Computed values

With PBE+D3, we obtain for (POBr$_{3}$)$_{2}$(Br$_{2}$) in P-1, triclinic a theoretical bandgap of 2.28 eV. With HSEsol, we obtain for aluminum selenide in Pna2$_{1}$, orthorhombic a theoretical bandgap of 3.24 eV. Experimentally, Al2Se3 (defect wurtzite, P63mc) has a band gap of 3.1 eV (300 K).